First-principles data

- Al2 Ca1 O6 Sr1 (P4/mmm), under uniaxial strain of +0.75% in the [001] direction: MACE-MPA-0 (machine-learned potential) energy relative to the unstrained cell 0.319 meV/atom, uniaxial stress, positive in tension 1.187 GPa
- Au3 Co3 Sn2 (P6̄m2), (0001)-plane biaxial strain: +3%: PET-OMat-S (machine-learned potential) energy relative to the unstrained cell 9.314 meV/atom, mean in-plane stress, positive in tension 2.812 GPa